1. cubic Cu (Fm-3m, No. 225): EAM (force field) shear modulus (Hill average) 47.95 GPa, Young's modulus (Hill average) 128.9 GPa, elastic constant C11 170.0 GPa, elastic constant C12 121.8 GPa, elastic constant C44 75.80 GPa, Poisson's ratio (Hill average) 0.344 [experiment: shear modulus 46 GPa (298 K, annealed), Young's modulus 117 GPa (hard temper), C11 168 GPa (fcc, single crystal), C12 121.4 GPa (cubic, single crystal, 298 K), C44 75.4 GPa (cubic, single crystal, 298 K), Poisson's ratio 0.35 (fcc, 293 K)]
2. Mg2SiO4 (Fd-3m), neutral Si vacancy, 28-atom cell: GGA-PBE mean outward shift of the defect site's first shell of neighbours 0.677 Å, largest shift of a host atom 0.716 Å
3. pyrite-type SnO2: PBE+D3 formation energy -1.45 eV per atom [experiment: SnO2 (tetragonal, P42/mnm): formation enthalpy -580.7 kJ/mol (298 K)]
4. rhombohedral Bi2 Ge1 S2 Te2 (R3m, No. 160): DFT-LDA lowest optical phonon at the zone centre (negative if imaginary) 39.45 cm⁻¹
5. Sr2LaRuO6 (R-3): GGA-PBEsol (remark: not the ground state) lattice constant a 5.998 Å, lattice constant c 13.97 Å
6. rhombohedral Ge1 Sb2 Se2 Te2 (R3m, No. 160), two-dimensional structure, number of layers: 1: rev-vdW-DF2 mean distance to the nearest neighbour 2.894 Å, height between the outermost atoms 10.80 Å, lattice constant a 4.116 Å
7. rhombohedral Al1 Cu1(11-20) surface (R-3m, No. 166), thickness t = 7.0 Å: GGA-PBE mean distance to the nearest neighbour 2.557 Å, distance between the film's outermost nuclei 5.640 Å, shortest distance between two atoms 2.493 Å
8. cubic Ag2O (Pn-3m), (111) surface, 11.1 Å film: DFT-LDA electron affinity 5.27 eV